Computed values

[r2SCAN+rVV10] P-3m1 Ge2Sb2Te5(0001) on I4/mmm Ba4As2O(001): work of separation (WoS) = 0.50 J/m^2, minimum distance across the interface d_min = 3.52 angstrom, dipole-induced potential shift at the interface = 1.44 eV
[r2SCAN+rVV10] molybdenum disilicide-type MoSi₂ (110)–Tl (0001) interface: interfacial cleavage energy = 1.34 J/m^2, interfacial work of adhesion (bounded above by 2γ of the metal) = 0.94 J/m^2, Young's contact angle = 0 °, vertical distance across the interface = 2.69 angstrom
[r2SCAN+rVV10] B1 ErAs (100)/orthorhombic MgB₄ (101) interface (remark: this method failed a lab check: work of separation): work of separation (WoS) = 1.57 J/m^2
[r2SCAN+rVV10] hexagonal LaGa₂ (0001)/β-BiF₃ (100) interface (remark: this method failed a lab check: work of separation): work of separation (WoS) = 3.44 J/m^2
[a dielectric-dependent hybrid with spin–orbit coupling] K0.5Ag0.5NbO3/YScO3 on GdScO3(001) (remark: this method failed a lab check: barrier for electrons): CBO (YScO₃ relative to K₀.₅Ag₀.₅NbO₃) = 3.521 eV
[r2SCAN+rVV10] P42/nmc ZrO2(100), distorted by relaxation, on P-6m2 WC(11-20) (remark: this method missed its lab check): out-of-plane ε∞ of the film = 5.26
[r2SCAN with HSE06 band edges] Tb/GaN (101̄0) contact (remark: this method failed its lab check; 4f levels left out): barrier height ΦBn = 1.28 eV, barrier height ΦBp = 1.88 eV
[r²SCAN] Y₃Ge₅(0001)/Ge(111) interface with B substituted for Ge, 1.2 × 10¹⁴ atoms per square centimeter (remark: the reference site may not be converged; an idealized interface; this method failed its lab check): segregation energy relative to bulk germanium = -0.37 eV
[r²SCAN] Nb₅Si₃/Ge (001) contact: energy per unit interface area = 1.23 J/m^2
[a dielectric-dependent hybrid with spin–orbit coupling] Ba₀.₅Sr₀.₅TiO₃/SrTiO₃ heterostructure on Ba₀.₅Sr₀.₅TiO₃(001): VBO (Ba₀.₅Sr₀.₅TiO₃ relative to SrTiO₃) = 0.032 eV, computed band gap of Ba₀.₅Sr₀.₅TiO₃ = 3.286 eV, computed band gap of SrTiO₃ = 3.413 eV
[r2SCAN+rVV10] tetragonal AlGaAs₂ (100) [zincblende (110)]/cubic ZnSe (110) interface: interfacial separation energy per unit area = 1.55 J/m^2, closest atomic contact across the interface = 2.40 angstrom, dipole-induced energy shift at the interface = 0.13 eV
[r2SCAN+rVV10] Ti-ended 211 MAX-type Ti₂SnC (0001)–Na (110) interface: interfacial cleavage energy = 1.38 J/m^2, interfacial work of adhesion (bounded above by 2γ of the metal) = 0.53 J/m^2, Young's contact angle = 0 °, vertical distance across the interface = 2.90 angstrom
[r2SCAN with HSE06 band edges] ScSi/ZnSe (001) contact (remark: this method failed a lab check: a barrier's change between two contacts on one III–V crystal; this method failed a lab check: a barrier's change between two nitrides or other such compounds on Si or Ge): barrier height ΦBn = 0.70 eV, barrier height ΦBp = 1.59 eV
[r2SCAN+rVV10 with HSE06 band edges] 1L-Mo₀.₇₅W₀.₂₅S₂/1L-HfSe₂: CBO (Mo₀.₇₅W₀.₂₅S₂ relative to HfSe₂) = 0.665 eV
[r2SCAN+rVV10 with HSE06 band edges] orthorhombic Ag₂SeO₄ (001)/wurtzite-stannite Cu₂MgSiS₄ (110) junction: VBO (Ag₂SeO₄ relative to Cu₂MgSiS₄) = -1.08 eV, CBO (Ag₂SeO₄ relative to Cu₂MgSiS₄) = -2.15 eV
[r2SCAN+rVV10 with HSE06 band edges] orthorhombic MoO₃ (100)/tetragonal CdZnTe₂ (100) [zincblende (110)] junction: VBO (MoO₃ relative to CdZnTe₂) = -3.13 eV, CBO (MoO₃ relative to CdZnTe₂) = -1.46 eV
[r2SCAN+rVV10] cubic ScPt₃ (110)/cubic AlP (110) interface (remark: this method failed a lab check: work of separation): work of separation (WoS) = 3.10 J/m^2
[dielectric-dependent PBE0] GaN covered by a-BLaO₃ (remark: a learned potential made the glass): computed electronic band gap of the insulating layer = 6.772 eV
[r2SCAN+rVV10] TaC (100)–single-layer WSe₂ interface: unrelaxed separation energy per unit area = 0.574 J/m^2, out-of-plane spacing between the 2D layer and the electrode = 3.158 angstrom, WF of the contact = 3.633 eV, sheet-induced vacuum level shift = 0.205 eV
[r²SCAN] crystalline Nb₃MoC₄/a-HfO₂ interface, with 7 O/nm² at the interface (remark: a learned potential made the glass; this method failed its lab check): effective metal work function = 4.571 eV
[r2SCAN+rVV10 with HSE06 band edges] rhombohedral RbHoS₂ (101̄4)/monoclinic Lu₂SiO₅ (111̄) junction (remark: 4f levels left out): VBO (RbHoS₂ relative to Lu₂SiO₅) = 2.03 eV, CBO (RbHoS₂ relative to Lu₂SiO₅) = -1.33 eV
[r2SCAN+rVV10 with HSE06 band edges] R-3 Te4O9(0001) on P63/mmc BN(0001): VBO (Te₄O₉ relative to BN) = -0.58 eV, CBO (Te₄O₉ relative to BN) = -2.48 eV
[r2SCAN with HSE06 band edges] SrVO₃/ZnO (0001̄) contact (remark: this method failed its lab check): barrier height ΦBn = 1.77 eV, barrier height ΦBp = 0.73 eV
[r2SCAN+rVV10 with HSE06 band edges] 1L-Sb₂Te₂Se/1L-HfS₂: CBO (Sb₂Te₂Se relative to HfS₂) = 0.300 eV
[dielectric-dependent PBE0] GaN covered by a-Zr₀.₆Y₀.₄O₁.₈ (remark: a learned potential made the glass): computed electronic band gap of the insulating layer = 5.689 eV
[HSE06 with spin–orbit coupling] In0.5Ga0.5P/Hg0.4375Zn0.5625S0.9375Te0.0625 on Ge(110) (remark: this method failed a lab check: barrier for electrons): CBO (Hg₀.₄₃₇₅Zn₀.₅₆₂₅S₀.₉₃₇₅Te₀.₀₆₂₅ relative to In₀.₅Ga₀.₅P) = -0.841 eV
[r2SCAN+rVV10] ZrO₂ (001) (tetragonal zirconia type)–Al (111) interface: vertical distance across the interface = 1.86 angstrom
[r2SCAN+rVV10] P63/mmc Hf3Al3C5(0001) on P42/mnm MnF2(101): minimum distance across the interface d_min = 1.77 angstrom, dipole-induced potential shift at the interface = -0.66 eV
[r2SCAN+rVV10 with HSE06 band edges] cubic ZnSe (110)/orthorhombic Sr₂Nb₂O₇ (010) junction: VBO (ZnSe relative to Sr₂Nb₂O₇) = 2.95 eV, CBO (ZnSe relative to Sr₂Nb₂O₇) = 1.24 eV
[r2SCAN with HSE06 band edges] ZrSi₂/Si (110) contact, with Al segregated at the interface (remark: this method failed its lab check): barrier height ΦBn = 0.41 eV, barrier height ΦBp = 0.70 eV
[r²SCAN] RuO₂/Si (111) contact: energy per unit interface area = -5.35 J/m^2
[r2SCAN+rVV10] Ta(110) on Ti2N(110) (anti-rutile structure): interfacial cleavage energy = 3.87 J/m^2, interfacial work of adhesion (bounded above by 2γ of the metal) = 3.87 J/m^2, Young's contact angle = 69 °, vertical distance across the interface = 1.69 angstrom